We ran DFT (r2SCAN) on a neutral Si vacancy defect (Vac_Si) (site 3 of 3) in ordered TiSi0.75Ge0.25 in P2/m (32-atom cell, from the pure elements) and found that its E_f is 2.10 eV. When Ba5Sr4Mg (101) in P4/mmm (17.2 Å film) is calculated with DFT-PBEsol, the surface formation energy is 0.46 J m⁻². We ran DFT (r2SCAN) on Ir4CuPd3 in C222 and found that its formation enthalpy is 0.13 eV/atom. We ran r²SCAN+rVV10+SOC on a 2D slab of Li2ThBr6 in P-31m (2 layers) and found that its E_vac − E_VBM is 7.74 eV. When a Te dopant on a S site (Te_S) (site 2 of 2) in ordered Hf0.5Zr1.5S3 in C2/m (1 in 18) is calculated with r²SCAN+SOC (remark: doubtful: the cells may differ in a second way, such as a distortion that only some of them made, so their differences needn't come from the stated change), the mean density of states in a window of roughly ±0.4 eV centred on E_F is 0.339 states/eV per atom. When a neutral Cu interstitial (Cu_i) in ordered Sc0.375Ga0.125Al0.5N in Cm (32-atom cell) is calculated with MS1, the computed max. energy gap near E_F is 2.289 eV and the computed gap between the highest occupied and lowest unoccupied levels is 0.000 eV. We ran DFT-PBEsol on a Sb dopant on a Sn site (Sb_Sn) (site 2 of 2) in Sn2BiTaO6 in R3 (1 in 8) (remark: doubtful: it includes the strain energy of another functional's geometry) and found that its ΔE_sub is 2.05 eV. When Pt4Cu3Al (100) in C2/m (9.9 Å film) is calculated with DFT-PBEsol, the mean density of states in a window of roughly ±0.2 eV centred on E_F is 0.365 states/eV per atom. We ran DFT (r2SCAN) on a Cd dopant on a Mg site (Cd_Mg) (next to 3 Ca, 1 Mg and 12 Zn) in CaMg3Zn8 in Cm (1 in 9) and found that its unit-cell edge length a is 9.037 angstrom, its length of lattice vector b is 5.218 angstrom, its c-axis lattice parameter is 9.147 angstrom, its average of the 16 shortest interatomic distances from the doping site is 3.148 angstrom and its change in cell volume per atom is 0.087 %. When a Sn dopant on a Pb site (Sn_Pb) (site 3 of 4) in ordered PbSe0.25Te0.75 in Pm (1 in 16) is calculated with DFT (r2SCAN), the ΔE_sub is 0.53 eV. We ran hybrid DFT (HSE06) on the (001) surface of Au3Cu2 in Immm (7.5 Å film) and found that its work function Φ is 4.74 eV. When a Sn dopant on a Sb site (Sn_Sb) in Ti4AuSbN2 in P-6m2 (1 in 4) is calculated with PET-OMAD-S (machine-learned potential), the ΔE_sub is -0.31 eV.